Formula, Space group, Functional, Result
rhombohedral SnInAg, "R3m, no. 160", r²SCAN, density ρ 8.032 g/cm3; mean nearest-neighbour distance 2.923 Å; a 3.446 Å; lattice parameter c 20.59 Å; mean Sn-site bond distance (CN = 12) 3.273 Å
Ta3Si5Ge, C2, r²SCAN, density ρ 9.505 g/cm3; mean nearest-neighbour distance 2.565 Å; a 4.808 Å; lattice parameter b 8.340 Å; lattice parameter c 6.586 Å; β (conventional cell) 90.10 °
CdGa3, Cmmm, GGA-PBEsol, density ρ 7.128 g/cm3; mean nearest-neighbour distance 2.911 Å; a 5.994 Å; lattice parameter b 8.587 Å; lattice parameter c 2.911 Å; mean Cd-site bond distance (CN = 12) 2.982 Å
hexagonal Pd₂Ge₃, "P6₃/mmc, no. 194", GGA-PBEsol, density ρ 8.257 g/cm3; mean nearest-neighbour distance 2.541 Å; a 4.003 Å; mean Pd-site bond distance (CN = 8) 2.600 Å